Simulation summary

Calculations on Sb on Ga's site in wurtzite GaN (P63mc) (charge +1, spin 1/2, about C3v symmetry, nucleus: Ga with 4 N at 1.95 Å, 3.05 Å from the atom with the most spin) with HSE (remark: the isotropic part lacks core polarization) yield an A_iso(⁶⁹Ga) of -7.06 MHz and a b(⁶⁹Ga) (axial hf term, A∥ = a + 2b) of 0.38 MHz.